DFT results

Formula	Space group	Case	Method	Energy relative to the unstrained cell [meV/atom]	Uniaxial stress, positive in tension [GPa]
Si2GeO6	C2	+0.75% uniaxial strain along [100]	PET-OMAD-S (machine-learned potential)	0.131	0.433